Crystal	Space group	Functional	Remark	Highest Γ-point phonon frequency [cm⁻¹]
La<sub>4</sub>In<sub>2</sub>O	I4/mmm	MACE-MPA-0 (machine-learned potential)	without LO-TO splitting	254